Computed values

* amorphous phase of In-Ga-Zn-O with 2:1:3 cation stoichiometry, O atom (bonded to 1 In and 3 Zn; 2.16 Å from the defect) at an O vacancy (charge +2; the missing O was bonded to 3 In and 1 Zn; nearest metals In at 2.2 Å, Zn at 2.4 Å, In at 2.4 Å, In at 2.5 Å and Zn at 2.8 Å): r²SCAN (remark: not checked against measurements; a learned potential made the glass; without the cell's charged background, about 0.2 eV higher per unit of positive charge; with the core hole its sign may differ) initial-state ΔBE(O 1s) vs. the O mean in the defect-free film -0.10 eV, initial-state O 1s core-level binding energy shift relative to the same atom in the defect-free structure 0.65 eV
* amorphous oxide of In and Ga in the atomic ratio 2:1, O atom (bonded to 3 In; to 3 In and 1 Ga without the defect; 1.87 Å from the defect) at an O vacancy (charge +2; the missing O was bonded to 2 In and 2 Ga; nearest metals In at 1.8 Å, Ga at 2.1 Å, In at 2.2 Å, Ga at 2.6 Å and Ga at 3.4 Å): r²SCAN (remark: not checked against measurements; a learned potential made the glass; includes a lasting rearrangement of the glass; without the cell's charged background, about 0.2 eV higher per unit of positive charge; with the core hole its sign may differ) initial-state ΔBE(O 1s) vs. the O mean in the defect-free film -0.44 eV, initial-state O 1s core-level binding energy shift relative to the same atom in the defect-free structure -0.38 eV
* amorphous Ga-Zn oxide (Ga:Zn = 2:1), O atom (bonded to 1 Ga and 3 Zn; to 2 Ga and 3 Zn without the defect; 2.43 Å from the defect) at an O vacancy holding two H (charge 0; as two H on metals; the missing O was bonded to 2 Ga and 2 Zn; nearest metals Zn at 1.7 Å, Ga at 2.0 Å, Ga at 2.2 Å, Zn at 2.4 Å and Zn at 3.5 Å): r²SCAN (remark: not checked against measurements; a learned potential made the glass; with the core hole its sign may differ) initial-state ΔBE(O 1s) vs. the O mean in the defect-free film 0.28 eV, initial-state O 1s core-level binding energy shift relative to the same atom in the defect-free structure 0.13 eV
* amorphous In-Ga-Zn oxide (In:Ga:Zn = 3:2:1), O atom (bonded to 2 In and 1 Ga; to 2 In, 1 Ga and 1 Zn without the defect; 2.58 Å from the defect) at an O vacancy holding one H (charge -1; as H on metal; the missing O was bonded to 1 In, 1 Ga and 1 Zn; nearest metals In at 1.9 Å, Ga at 2.0 Å, Zn at 2.4 Å, In at 2.5 Å and Ga at 3.0 Å): r²SCAN (remark: not checked against measurements; a learned potential made the glass; it may ionize in a larger cell; metals trap two of the electrons, and in HSE06 such forms are almost never as stable as charge +1; includes a lasting rearrangement of the glass; without the cell's charged background, about 0.2 eV higher per unit of positive charge; with the core hole its sign may differ) initial-state ΔBE(O 1s) vs. the O mean in the defect-free film -0.36 eV, initial-state O 1s core-level binding energy shift relative to the same atom in the defect-free structure -0.40 eV